Simulation summary

## amorphous SiO2 with 4.1 OH per nm², 3-hexyne adsorbed, 1.45 nm² cell, gas at 10 Pa
transition-state theory on HSE06-D3(BJ)//r2SCAN+rVV10 results
remark: not checked against measurements; one patch of a glass that a learned potential made; the slab has a lower form
log10 of the equilibrium site occupancy (fraction of sites) by the intact molecule at 250 °C, neglecting reactions: -4.2

## amorphous Si3N4 surface with 4.3 NH2 nm⁻² and 4.3 NH nm⁻², MoO2Cl2 adsorbed on a full inhibitor layer of pivalic acid (bound by tBuCOOH + NH2* → C5H9O2* + NH3; 3.4 per nm²), 1.16 nm² cell, gas at 10 Pa
transition-state theory on HSE06-D3(BJ)//r2SCAN+rVV10 results
remark: not checked against measurements; one patch of a glass that a learned potential made; the slab has a lower form; with estimated vibrations
log10 of the equilibrium site occupancy (fraction of sites) by the intact molecule at 400 °C, neglecting reactions: -10.4

## bare W(110), bis(cyclopentadienyl)dihydridomolybdenum adsorbed on a full inhibitor layer of (dimethylamino)trimethylsilane (bound by SiMe3(NMe2) → SiC5H14N* + ½ H2; 2.0 per nm²), 1.48 nm² cell, gas at 10 Pa
transition-state theory on rev-vdW-DF2//r2SCAN+rVV10 results
remark: not checked against measurements; with estimated vibrations
log10 of the equilibrium site occupancy (fraction of sites) by the intact molecule at 250 °C, neglecting reactions: -8.5

## Ru(0001) (clean surface), dichlorobis(cyclopentadienyl)hafnium adsorbed on a full inhibitor layer of (dimethylamino)trimethylsilane (bound by SiMe3(NMe2) → SiC5H14N* + ½ H2; 1.9 per nm²), less one molecule per cell,, 1.57 nm² cell, gas at 10 Pa
transition-state theory on r2SCAN+rVV10 results
remark: not checked against measurements; with estimated vibrations
log10 of the equilibrium site occupancy (fraction of sites) by the intact molecule at 250 °C, neglecting reactions: 0.0

## a-Al2O3 with an OH site density of 7.2 sites/nm², Mo(CO)6 adsorbed on a full inhibitor layer of 1,2,4-triazole (bound by triazole + OH* → C2H2N3* + H2O; 2.7 per nm²), 1.11 nm² cell, gas at 10 Pa
transition-state theory on optB88-vdW//r2SCAN+rVV10 results
remark: not checked against measurements; one patch of a glass that a learned potential made; the slab has a lower form; with estimated vibrations
log10 of the equilibrium site occupancy (fraction of sites) by the intact molecule at 250 °C, neglecting reactions: -4.2

## bare TiN(100) surface, bis(ethylcyclopentadienyl)ruthenium adsorbed on a full inhibitor layer of 3-hexyne (bound by hexyne → C6H9* + ½ H2; 2.8 per nm²), 1.78 nm² cell, gas at 10 Pa
transition-state theory on optB88-vdW//r2SCAN+rVV10 results
remark: not checked against measurements; its electronic state is in doubt; with estimated vibrations
log10 of the equilibrium site occupancy (fraction of sites) by the intact molecule at 250 °C, neglecting reactions: -6.3